Calculated properties

We ran DFT-PBEsol on the point defect Ge(Si) (q = 0) in ordered Ge1.5Si1.5N4 [R3] (28-atom supercell, elemental reference states) and found that its energy of formation is 2.30 eV.
When a neutral Cr vacancy in rutile CrO2 [P42/mnm] (24-atom cell, Cr-rich) is calculated with DFT-r2SCAN, the energy of formation is 9.19 eV.
When a neutral Tl vacancy in Tl3SbS3 [R3m] (28-atom cell, from the pure elements) is calculated with PET-MAD-S 1.6 (machine-learned potential), the energy of formation is 1.32 eV.
We ran r2SCAN+D3(BJ) on the point defect v(S) (q = 0) (site 3 of 3) in ordered MoS1.5Te0.5 [P3m1] (24-atom supercell, elemental reference states) and found that its energy of formation is 3.50 eV.
We ran PBE+D3(BJ) on a neutral S vacancy (site 1 of 4) in Hf3TiS8 [P2/m] (24-atom cell, from the pure elements) (remark: doubtful) and found that its energy of formation is 3.60 eV.
When the point defect Mn(Ni) (q = 0) in MnNiF4 [Cmmm] (24-atom supercell, elemental reference states) is calculated with revPBE (remark: doubtful: it includes the strain energy of another functional's geometry), the energy of formation is -1.90 eV.
We ran WC on a neutral Y vacancy (site 1 of 2) in cubic Y2O3 [Ia-3] (40-atom cell, Y-rich) (remark: doubtful: it includes the strain energy of another functional's geometry) and found that its energy of formation is 14.38 eV.
When the point defect Ge(Sn) (q = 0) in ordered Sn0.25Si0.25Ge0.5 [P-4m2] (32-atom supercell, elemental reference states) is calculated with BLYP (remark: doubtful: it includes the strain energy of another functional's geometry), the energy of formation is -0.58 eV.